Formula & Symmetry & Theory & Result \\
\hline
Ba4GdTc3O12 & C2/m & r2SCAN meta-GGA & mean Bader effective charge Q_B of Ba 1.62 e; mean Bader effective charge Q_B of Gd 2.11 e; mean Bader effective charge Q_B of Tc 2.07 e; mean Bader effective charge Q_B of O -1.23 e \\
Sc3Ni20B6 & Fm-3m & r2SCAN meta-GGA & bulk modulus K 224 GPa \\
NbCo2Ir & Cmcm & r2SCAN meta-GGA & d_NN(Co–Ir) 2.54 Å; d_NN(Nb–Co) 2.63 Å \\
Cd2ScSbO6 & R3 & r2SCAN meta-GGA & zz component of the Sc electric-field-gradient tensor in its principal axis system 0.33 ×10²¹ V/m²; Sc quadrupolar asymmetry parameter η_Q 0.00; magnitude of the Sc quadrupole coupling constant 1.75 MHz; highest NQR transition frequency for Sc 0.374 MHz; zz component of the Sb electric-field-gradient tensor in its principal axis system 0.38 ×10²¹ V/m²; Sb quadrupolar asymmetry parameter η_Q 0.00 \\
Ba2CaLa & P4mm & r2SCAN meta-GGA & normalized volume derivative of the magnetic moment, (V/M)(dM/dV) 0.72; incompressibility K 11.5 GPa \\
hexagonal erbium manganite & P6_3cm & r2SCAN+U & zz component of the Mn electric-field-gradient tensor in its principal axis system 1.22 ×10²¹ V/m²; Mn quadrupolar asymmetry parameter η_Q 0.22; magnitude of the Mn quadrupole coupling constant 9.72 MHz; highest NQR transition frequency for Mn 2.89 MHz \\
Sr2Ca6IrAg & Fm-3m & r2SCAN meta-GGA & zz component of the Ag electric-field-gradient tensor in its principal axis system 0.00 ×10²¹ V/m² \\
NiGa & P6/mmm & r2SCAN meta-GGA & absorption cross section per unit volume of a small sphere in water from 400 to 700 nm 21 μm²/μm³; absorption cross section per unit volume of a small sphere in water from 700 to 1350 nm 3.2 μm²/μm³ \\
hexagonal diamond Si & P63/mmc & r2SCAN meta-GGA & avg. Bader vol. (Si) 20.2 Å3 \\
ZrPd6Ag & P4/mmm & r2SCAN meta-GGA & DOS at E_F 0.77 per eV per atom \\
SrAl2O4 (strontium aluminate) & C2 & r2SCAN meta-GGA & electron density-of-states effective mass 0.44 m₀; electron effective density of states (Nc) at room temperature 7.3e+18 per cm³; energy offset of the second conduction band from the first 2.05 eV; hole effective mass m_h* 11 m₀; hole density-of-states effective mass 17 m₀; valence band effective density of states N_v at room temperature 1.7e+21 per cm³ \\
ZnS2O7 & P-1 & r2SCAN meta-GGA & bulk modulus K 33 GPa \\